## Ru(101̄5) surface step *Ru(acac)2 + *H → *Ru(acac) + *Hacac, Hacac: acetylacetone (enol), acac: acetylacetonate
rev-vdW-DF2 results
remark: this method missed its lab check; close to its periodic image, so may depend on the cell's size
reaction barrier referenced to the separately adsorbed reactants: 1.42 eV

## reaction Mo(PhEt)2* + O* → Mo(cyclo[C(CHCH3)CHCHCHCHCH])(PhEt)* + OH* on Mo(110) precovered with 9.1 O per nm², 1.75 nm² cell, PhEt: ethylbenzene
optB88-vdW//rev-vdW-DF2 results
remark: the same calculation in rev-vdW-DF2 missed its lab check on clean surfaces' barriers; includes a transfer of charge that depends on the cell, and is probably overstated
reaction barrier referenced to the separately adsorbed reactants: 2.42 eV